Calculated properties

formula; space group; system; method; remark; result
BaPbAg₂Te₂F₂; #99; -; PET-MAD-S 1.6 (machine-learned potential); -; E_form -1.7 eV per atom
Y₃Ni₂MnAl₃; #189; spins parallel; PBEsol; -; "highest spin magnetic moment among all atomic sites 2.511 Bohr magnetons; near-Fermi-level density of states (DOS, window half-width ≈ 0.4 eV) 0.799 states/eV per atom; spin polarization near EF -4.24 %"
Ca₄Au₂O; #11; -; MACE-MPA-0 (machine-learned potential); -; atomic volume 27 Å3/atom
TaIr3Al2; P4/mmm; -; PET-MAD-S 1.6 (machine-learned potential); without LO-TO splitting; maximum zone-center phonon frequency (no LO-TO splitting) 401 cm-1